First-principles data

| Formula | Space group | System | Functional | Result |
|---|---|---|---|---|
| La | Im-3m | pressurized to 2 GPa | rVV10 | N(E) within ~0.2 eV of EF 2.813 states/eV per atom; mean carrier speed at the Fermi energy 3.051 10⁵ m/s |
| MoSnS2Se2 | Pm | pressurized to 8 GPa | r²SCAN+rVV10 | N(E) within ~0.2 eV of EF 0.429 states/eV per atom |